S3SeSnZr [#8] by rev-vdW-DF2 → volume 23.8 Å³/atom
C14H16Cu2N8S4 [#2], 1.5 GPa by LDA (remark: doubtful: the gap is so narrow that the bands may be crossed or inverted) → calculated E_gap 0.08 eV
AgCuGeHgTe4 [#5], I-4 ordering by HSE06 → calculated E_gap 0.24 eV
MgAg2GeS4 [I-42m] by PET-OMat-S (machine-learned potential) → volume 22.9 Å³/atom
AlNiScZn [#216] by MACE-MPA-0 (machine-learned potential) → longitudinal wave velocity of the polycrystalline aggregate 5.473 km/s, aggregate shear-wave velocity VS 2.803 km/s, θD from elastic constants 378.9 K
LaLuMgO4 [#39], 2 GPa by r2SCAN → volume 12.6 Å³/atom
S2SnZn [#164] by PBEsol → VRH shear modulus G 28.83 GPa, aggregate Young's modulus Y (VRH) 76.25 GPa, elastic constant C11 102.0 GPa, elastic constant C12 39.35 GPa, elastic constant C13 54.81 GPa, elastic constant C33 166.8 GPa
Co3Re2Zn [#164] by HLE17 → net spin moment 1.04 μB per atom
Al4SSe5 [#12] by PET-OMAD-S (machine-learned potential) (remark: without LO-TO splitting) → highest optical phonon frequency at Γ 404 cm-1
GeSi2TaW2 [#38], 20 GPa by PET-OMat-S (machine-learned potential) → volume 14.1 Å³/atom
O7Sr2V2 [#12] by PBEsol → formation enthalpy -2.85 eV atom⁻¹
CaO8Sb2Sn [#65] by PBEsol → electron effective mass m* 0.24 m₀
orthorhombic Cu2Se4SiZn, 1 GPa by HSE12 → absorption edge at α = 10 μm⁻¹ 3.565 eV, reflectance at 589 nm 22.34 %, real refractive index (589 nm) 2.793, optical extinction coefficient at a wavelength of 589 nm 0.002, real refractive index (193 nm) 2.669, optical extinction coefficient at a wavelength of 193 nm 1.501
BTe [#42], shear strain of +2.25% between the [010] and [100] directions by r2SCAN+rVV10 (remark: doubtful) → electron effective mass m* 0.36 m₀
N5NbTi4 [#139], using the Ti4CrN5 cell parameters by PBEsol → average DOS within approximately ±0.2 eV of the Fermi level 0.381 states/eV per atom
BaNb4O12Sr [#10], (100) in-plane biaxial strain of +2.4% by DSH → calculated E_gap 4.74 eV [experimental value: unstrained Ba0.5Sr0.5Nb2O6 (alloy, P4bm): optical gap 3.4 eV (indirect, with tail to 2.6 eV, photoelectrolysis quantum efficiency)]
AsAu3S4 [#121] by PET-OMAD-S (machine-learned potential) → formation enthalpy 0.12 eV atom⁻¹
Ca2MgAu2 [Immm] by r2SCAN → average DOS within approximately ±0.2 eV of the Fermi level 0.501 states/eV per atom, VRH shear modulus G 21.09 GPa, aggregate Young's modulus Y (VRH) 56.00 GPa, νH 0.327, longitudinal wave velocity of the polycrystalline aggregate 3.479 km/s, aggregate shear-wave velocity VS 1.763 km/s
K2NbS4V [#187] by PBEsol (remark: doubtful: the gap is so narrow that the bands may be inverted) → electron effective mass m* 0.88 m₀
Ga2In2STe5 [#8] by PET-OMAD-S (machine-learned potential) (remark: without LO-TO splitting) → highest optical phonon frequency at Γ 275 cm-1
Al2Ge2S5 [#164] by r2SCAN+rVV10 → crystal density 3.531 g cm⁻³, mean NN distance 2.500 Å, cell length a 3.601 Å, c-axis lattice parameter 15.05 Å, average Al-site bond length (3 nearest neighbors) 2.335 Å
zinc-blende GaN [#216], -0.8% axial strain in the [110] direction by Tersoff (force field) → strain energy Es 0.584 meV per atom, σ_uniaxial (tensile > 0) -2.048 GPa
Kr [#225] by HSE06+D3 → calculated min. direct gap 8.651 eV, E − E_hcp 0.06 meV per atom [experimental value: Kr (solid, Fm-3m): band gap 11.61 eV]
Bi2CaS4 [#97] by MACE-MPA-0 (machine-learned potential) (remark: without LO-TO splitting) → highest optical phonon frequency at Γ 236 cm-1